PaAl8 (I4/mmm) / r2SCAN meta-GGA / compression modulus 91 GPa
Ag2 Cu1 O2 (Immm) / HSE06 hybrid DFT / calculated band gap 0.6 eV
Co8 Lu3 Zn1 (R-3m) / r2SCAN meta-GGA / mass per unit volume 10.37 g/cm3 / crystal binding energy relative to isolated atoms 4.52 eV atom⁻¹ / density of states at the Fermi energy 0.94 per eV per atom
As1 Cu3 Mn3 P2 (P-62m) / r2SCAN meta-GGA / net magnetic moment μ 0.5 μ_B/atom